First-principles data

r2SCAN+rVV10 predicts that Cu3AsP (space group P-3m1) has a cell volume per atom of 15.1 Å³ per atom. r²SCAN gives gold vanadium oxide (Au3VO4) (space group P-3m1) a cell volume per atom of 18.1 Å³ per atom. r2SCAN+U+rVV10 predicts that iron rhenium fluoride (FeReF7) (space group C2/m) has a largest local moment of 4.05 μB, a μ0M of 0.00 T and an energy of the lowest non-ferromagnetic order relative to the ferromagnetic state of -105 meV per magnetic atom. r2SCAN+rVV10 gives magnesium gold indium selenide (MgAuInSe2) (space group P21/m) an E_f of -0.82 eV/atom. r²SCAN gives Cr2Be17 (space group R-3m) (no spin) an E_f of -0.01 eV/atom. r2SCAN0 gives lithium calcium neodymium fluoride (LiCaNdF6) (space group P3) (remark: 4f levels left out) a theoretical energy gap of 11.65 eV. r2SCAN+rVV10 predicts that 1T-NbTe2 (space group P-3m1) has an E_f of -0.51 eV/atom. rev-vdW-DF2 gives Al1 Cu5 La12 S28 Si3 (space group P1) a net magnetic moment μ of 0.00 μB/atom. r²SCAN predicts that ordered FeSn0.5Ge0.5 (space group P6/mmm) has a largest local moment of 2.57 μB, a μ0M of 0.83 T, a magnitude of the spin polarisation P at the Fermi energy of 9 % and an energy of the lowest non-ferromagnetic order relative to the ferromagnetic state of 12 meV per magnetic atom. PBEsol+DMFT at 600 K with a fixed double counting, paramagnetic predicts that titanium manganese carbide (Ti3MnC4) (space group Cmmm) (double counting: fixed, bands: pbesol, kelvin: 600) has an Eg (DMFT, paramagnetic) of 0.0 eV, a max. long-lived local moment mz (DMFT, PM phase) of 1.98 μB and a maximum root-mean-square z component of the instantaneous local moment in DMFT of 2.56 μB. r²SCAN gives the Ti-Ga-Sn compound TiGa2Sn2 (space group C2/m) a cell volume per atom of 20.8 Å³ per atom. r²SCAN predicts that copper monoselenide (space group P-3m1) has a mass density of 6.01 g/cm³, a cohesive energy of the solid of 3.41 eV/atom and an electronic density of states at the Fermi level N(EF) of 0.525 per eV per atom. When CuSe (P63/mmc) is measured, the cohesive energy is 603 kJ/mol (heats of formation). When CuSe (klockmannite (α), P63/mmc) is measured, the density is 5.99 g/cm³. the RPA on formation and cohesion (on r2SCAN's orbitals) gives the La-Sn compound La3Sn (space group P63/mmc) (remark: from white Sn) a RPA formation energy of -0.48 eV/atom. HSE predicts that calcium ruthenium oxide (Ca7Ru2O12) (space group R32) has a theoretical energy gap of 2.89 eV. r2SCAN+rVV10 gives calcium tin sulfide (Ca2SnS4) (space group Pbam) a mean linear thermal expansion coefficient at 300 K within the full quasi-harmonic approximation (r2SCAN) of 13.7 ppm/K and an absolute ratio of negative- to positive-Grüneisen mode contributions to thermal expansion at 300 K, calculated with r²SCAN of 0.00 %. r²SCAN gives Sc4Ti2O3N3 (space group P-3m1) a K0 of 221 GPa.